Calculated properties

Mg6Si3Ge [Amm2]; PBEsol; formation enthalpy -0.11 eV per atom